DFT results

At the binary-encounter-Bethe (BEB) theory on Hartree-Fock orbitals with an ωB97M-V threshold level, gaseous Sn(SiCl3)Cl3 (name: trichloro(trichlorosilyl)tin) (remark: not checked against measurements) shows a total electron-impact ionization cross section at 12 eV of 0.196 Å², a total electron-impact ionization cross section at 15 eV of 1.93 Å², a total electron-impact ionization cross section at 20 eV of 7.57 Å², a total electron-impact ionization cross section at 30 eV of 15.4 Å², a total electron-impact ionization cross section at 50 eV of 21.6 Å² and a total electron-impact ionization cross section at 70 eV of 22.7 Å².

According to PBE0-D3(BJ)//ωB97X-D3(BJ), gaseous WH2F4 (name: tetrafluorodihydridotungsten) (remark: not checked against measurements) has a vertical ionization energy of 11.78 eV, an adiabatic ionization energy (the cation is rearranged) of 8.78 eV, a vertical electron affinity of 1.99 eV, an adiabatic electron affinity of 2.47 eV and an anion vertical detachment energy of 3.09 eV.

At the HSE06 hybrid DFT level, the point defect Ru_i in zinc blende AlAs (F-43m) (remark: a lower state may be missing; this method missed its lab check on levels) shows a zero phonon line (electron capture at charge +1) of 1.11 eV, a relaxation energy (electron capture at charge +1) of 0.24 eV, a mean phonon energy (electron capture at charge +1) of 29 meV, a lower bound on the Huang Rhys factor (electron capture at charge +1) of 8.2, a classical barrier to nonradiative capture (electron capture at charge +1) of 0.78 eV and an emission peak if radiative (electron capture at charge +1) of 0.87 eV.

At the r2SCAN meta-GGA level, Cu (Fm-3m) (in uniaxial strain normal to (111), lateral lattice held) (remark: past the first instability in r2SCAN) shows a volume change (at 15.8% tensile strain) of 15.7 %, a volume change (at 16.5% tensile strain) of 16.5 %, a volume change (at 18% tensile strain) of 18.0 %, a volume change (at 21% tensile strain) of 21.0 %, a volume change (at 24% tensile strain) of 24.0 % and a volume change (at 27% tensile strain) of 27.0 %.